Computed values

formula & system & theory & remark & minimum Ti–Ti distance within the cluster [Å] & shortest distance to a surface H atom [Å] & overall charge state of the cluster from Bader charge analysis [e] & net Hirshfeld spin moment of the cluster [μB] & metal–support adhesion energy of the whole cluster, with the free cluster held in its adsorbed shape (positive if bound) [eV] \\
\hline
a 3-atom Ti cluster on α-cristobalite SiO2(101) with 2.4 OSiMe3 and 2.4 OH per nm² & lowest heaped or upright form & r²SCAN+rVV10 & may include a change of the surface itself; an atom lies within the surface; the heaped form may be barely stable, or a saddle & 2.34 & 2.18 & 0.61 & 3.8 & 1.84 \\